We ran PET-OMat-S (machine-learned potential) on the Ge₂NiPd (100) surface in Pmn2₁ (7.0 Å thin film) and found that its surface energy σ is 1.10 J/m2. We ran GGA-PBEsol on the CNb₂Sb MAX phase (11-20) surface in P6₃/mmc (8.3 Å thin film) and found that its surface energy σ is 2.13 J/m2. We ran GGA-PBE on the zinc-blende SZn (110) surface (3.9 Å thin film) and found that its surface energy σ is 0.31 J/m2. When the (110) surface of Li2MgTl in Fm-3m (7.1 Å film) is calculated with GGA-PBEsol, the surface energy σ is 0.69 J/m2. When the zinc-blende OZn (110) surface (11.3 Å thin film) is calculated with rigid-ion Morse (force field), the surface energy σ is 1.29 J/m2. We ran r²SCAN on the (100) surface of BaSrF4 in P4/nmm (4.2 Å film) and found that its surface energy σ is 0.50 J/m2. We ran GGA-PBE on the GaInNSb (11-20) surface in R3m (7.7 Å thin film) (remark: doubtful: it includes the strain energy of another functional's geometry) and found that its surface energy σ is 0.20 J/m2. We ran SevenNet-0 (machine-learned potential) on the GeSi₃W₂ (010) surface in Cmmm (11.9 Å thin film) and found that its surface energy σ is 0.79 J/m2. When the Ag₂Na₂OTe (100) surface in Cmm2 (12.2 Å thin film) is calculated with SevenNet-0 (machine-learned potential), the surface energy σ is 0.14 J/m2. Measurements on the (001) surface of MgO (Fm-3m) find a surface energy of 1.15 J/m² ((001) face, extrapolated to 0 K). When the rock-salt MgO (001) surface (8.3 Å thin film) is calculated with r²SCAN, the surface energy σ is 1.10 J/m2. When the CuRbTe (100) surface in P4/nmm (9.4 Å thin film) is calculated with MACE-MPA-0+D3(BJ) (machine-learned potential), the surface energy σ is 0.37 J/m2. We ran GGA-PBEsol on the Rh (111) surface in Fm-3m (8.7 Å thin film) and found that its surface energy σ is 2.44 J/m2. We ran GGA-PBEsol on the (11-20) surface of AgAuCuSn in P3m1 (4.2 Å film) and found that its surface energy σ is 0.86 J/m2. We ran PET-OMAD-S (machine-learned potential) on the wurtzite InN (11-20) surface (3.6 Å thin film) and found that its surface energy σ is 1.22 J/m2. When the ε-FeSi-type NiSi (001) surface (8.9 Å thin film) is calculated with GGA-PBE (remark: doubtful: it includes the strain energy of another functional's geometry), the surface energy σ is 0.74 J/m2. When the (110) surface of α-MoSi2 in I4/mmm (13.5 Å film) is calculated with vdW-DF-C09, the surface energy σ is 2.71 J/m2. We ran GGA-PBE on the AuLi₂Mg₃ (10-10) surface in P-3m1 (4.0 Å thin film) (remark: doubtful: it includes the strain energy of another functional's geometry) and found that its surface energy σ is 0.88 J/m2. We ran GGA-PBE on the CoFePd₂ (110) surface in Pmmm (8.8 Å thin film) and found that its surface energy σ is 1.55 J/m2. We ran GGA-PBE on the Pt₆STe₅ (010) surface in Cm (5.8 Å thin film) (remark: doubtful: it includes the strain energy of another functional's geometry) and found that its surface energy σ is 0.95 J/m2. When the Na₂O₄S-V (010) surface (4.8 Å thin film) is calculated with MACE-MPA-0 (machine-learned potential), the surface energy σ is 0.33 J/m2. We ran WC on the Sb₄Se₃Te₃ (010) surface in C2/m (4.1 Å thin film) (remark: doubtful: it includes the strain energy of another functional's geometry) and found that its surface energy σ is 0.34 J/m2. We ran MS2 on the GeO₄Si (010) surface in P2₁2₁2 (7.0 Å thin film) (remark: doubtful: it includes the strain energy of another functional's geometry) and found that its surface energy σ is 1.54 J/m2. We ran GGA-PBE on a (111)-oriented surface of awaruite (FeNi₃) (4.0 Å thin film) (remark: doubtful: it includes the strain energy of another functional's geometry) and found that its surface energy σ is 1.99 J/m2. When the (010) surface of NbVO5 in Cm (5.5 Å film) is calculated with PET-MAD-S 1.6 (machine-learned potential), the surface energy σ is 0.55 J/m2.